Simulation summary

Compound	Case	Method	Remark	Result
ferroelectric orthorhombic HfO$_2$	La$_\text{Hf}$ center, charge 0, spin 1/2, about C1 symmetry, nucleus: Hf with 7 O at 2.04 to 2.25 Å, 3.13 Å from the atom with the most spin	HSE	a lower, rearranged state exists; the electron may be partly the host's own	spin density integrated over the atom's Voronoi cell -0.005 electrons; N$_d$↑ − N$_d$↓ in the atom's PAW sphere -0.004 electrons
4H-CSi	Cl-for-C substitution complexed with a vanadium-for-Si substitution, 4H polytype, charge +2, spin 1, on the quasi-cubic site of C and the quasi-cubic site of Si, about C3v symmetry, nucleus: Si with 4 C at 1.89 to 1.96 Å, 4.37 Å from the atom with the most spin	DD-PBE0 on HSE06 geometries	-	spin density integrated over the atom's Voronoi cell -0.003 electrons